{"formula": "clean (110) facet of W", "case": "reaction MoCp2H2 → MoH(C5H5)2* + H* (MoCp2H2 = bis(cyclopentadienyl)dihydridomolybdenum) at a full inhibitor layer of acetylacetone (enol) (bound by Hacac → C5H7O2* + ½ H2; 2.7 per nm²), less one molecule per cell,, 10 Pa gas pressure, 1.48 nm² cell", "xc": "transition-state theory on optB88-vdW//r²SCAN+rVV10", "remark": "not checked against measurements; an unconfirmed saddle; with estimated vibrations", "log10 of the reverse rate constant in s⁻¹ at 250 °C": 12.6, "log10 of the reaction probability at 250 °C": 0.0}
{"formula": "clean (100)-oriented TiN surface", "case": "reaction [C2H3O2]* + MoF6 → F* + [C2H3O2]MoF5* at a full inhibitor layer of acetic acid (bound by AcOH → C2H3O2* + ½ H2; 5.6 per nm²), less one molecule per cell,, 10 Pa gas pressure, 1.78 nm² cell", "xc": "transition-state theory on r²SCAN+rVV10", "remark": "not checked against measurements; other bonds change too; with estimated vibrations", "log10 of the reverse rate constant in s⁻¹ at 400 °C": 11.9}